Calculated properties

1. interstitial H near the interface of SiO2 on Si(001) under 1.5% biaxial compression, 1.4 Å into the amorphous SiO2 from interface 1, bonded to 1 Si at charge +1, bonded to 1 O at charge -1: r2SCAN (remark: one site in one model; shallow levels aren't counted) charge state of lowest formation energy over the whole Si band gap 1 e
2. an O vacancy near the interface of HfO2/SiO2 on Si(001) (model 2), 3.7 Å into the amorphous HfO2 from interface 3, the second interface of SiO2 with HfO2, at a site bonded to 3 Hf: r2SCAN (remark: one site in one model; shallow levels aren't counted; a lower structure may be missing) charge state of lowest formation energy over the whole Si band gap 2 e
3. Ga on Si's site near the interface of Si4O5N2 on Si(001), 1.6 Å into the amorphous Si4O5N2 from interface 2, at a site bonded to 1 N + 3 O: HSE06 (remark: one site in one model; shallow levels aren't counted) charge state of lowest formation energy over the whole Si band gap -1 e